compound & symmetry & system & method & surface energy per unit area [J m-2] \\
\hline
Pt2Nb & Immm & (011) slab, Pt-terminated, with Nb beneath & r²SCAN & 2.69 \\
GaZr4N2 & Cmcm & (130) slab, Ga-terminated, with Zr beneath & r²SCAN & 1.68 \\
ScY2La3Te6 & C2/m & (100) slab, LaYTe-terminated, with Te beneath & r²SCAN+rVV10 & 0.55 \\
ordered Hf0.25Ti0.75N & Cmmm & (201) slab, HfTi3N4-terminated, with HfTi3N4 beneath & r²SCAN & 1.50 \\
SrRu2As2 & I4/mmm & (001) surface, ending in half a plane of Sr over As & r²SCAN & 0.73 \\
SmTl & Pm-3m & (100) surface, ending in half a plane of Sm over Tl & r²SCAN & 1.18 \\
PdTe2O5 & C2/c & (11-2) surface, ending in O over O and O & r²SCAN+rVV10 & 0.44 \\
Ir2SrAs2 & I4/mmm & (103) slab, Ir-terminated, with As beneath & r²SCAN & 0.63 \\
Cd2OS & I-42d & (001) slab, terminated by a half layer of Cd, with OS beneath & r²SCAN & 0.84 \\
RbFeP2O7 & P21/c & (001) surface, ending in half a plane of O over half a plane of O and Rb & r²SCAN+U & 0.50 \\
Np (neptunium) & Pnma & (010) slab, Np-terminated, with Np beneath & r²SCAN & 2.03 \\
AuAg2Y3 & P4/mmm & (103) slab, AuAg2Y3-terminated, with AuAg2Y3 beneath & r²SCAN & 1.08 \\
hexagonal gadolinium oxide & - & (0001) slab, O-terminated, with Gd beneath & r²SCAN & 0.92 \\
TeSe2 & R-3m & (0001) slab, Se-terminated, with Te beneath & r²SCAN+rVV10 & 0.11 \\
antipolar orthorhombic hafnium oxide & - & (121) slab, O-terminated, with 4 O beneath & r²SCAN & 1.37 \\
SrAsF7 & P-1 & (010) slab, F-terminated, with F beneath & r²SCAN & 0.27 \\
MnSiF6 & R-3 & (0001) surface, ending in half a plane of Mn over 3 F & r²SCAN+U & 0.71 \\
SnIn4Co2Zr4 & P2/m & (10-1) slab, In-terminated, with In beneath & r²SCAN & 1.10 \\
SiAsSe3 & R-3 & (01-18) slab, Se-terminated, with Se, As (out of SiAs), Si (out of SiAs), Se, Se and Se beneath & r²SCAN+rVV10 & 0.28 \\
CeBS3 (cerium thioborate) & Pna21 & (110) slab, B-terminated, with 2 S beneath & r²SCAN & 0.54 \\
BiBa3O6 & P21/c & (010) slab, O-terminated, with O and BaO beneath & r²SCAN & 0.54 \\
YNb2Al4 & I4/mmm & (100) surface, ending in 2 Al over YNb2 & r²SCAN & 1.87 \\
Gd2Ti2O7 (gadolinium titanate) & Fd-3m & (110) slab, terminated by a half layer of GdTi, with 2 O beneath & r²SCAN & 1.04 \\
In6Se7 & P21/m & (10-1) slab, Se-terminated, with Se and In beneath & r²SCAN+rVV10 & 0.48 \\
CoNiSi4 & R-3m & (10-11) surface, ending in half a plane of Ni over Si & r²SCAN & 2.07 \\
C18H28Cl4N4O10S2Zn & P-1 & (1-10) slab, terminated by H (out of CHS), with H (out of CH), H, C (out of CH), CH (out of COH), a half layer of H, N, H (out of CH), Cl, C (out of CH), a half layer of H, O (out of COH), H, Cl, O, H (out of CH), H, CH2, C (out of CH), CH, H, CS (out of CHS) and C2O2 beneath & r²SCAN+rVV10 & 0.15 \\
Pt3Sc2Si2 & Pbam & (201) slab, Si-terminated, with Sc beneath & r²SCAN & 1.71 \\
Hg3Li & P63/mmc & (10-10) slab, LiHg-terminated, with 2 Hg beneath & r²SCAN & 0.34 \\
PdUGe & Pnma & (100) slab, U-terminated, with PdGe beneath & r²SCAN & 1.45 \\
Ga3Rh & P42/mnm & (111) slab, terminated by a half layer of Ga, with Ga beneath & r²SCAN & 0.91 \\
In2Se5 & I4/m & (110) surface, ending in half a plane of Se over Se and In2Se2 & r²SCAN+rVV10 & 0.31 \\
SnMgAg2S4 & P-42m & (001) slab, terminated by a half layer of Ag, with 2 S beneath & r²SCAN & 0.31 \\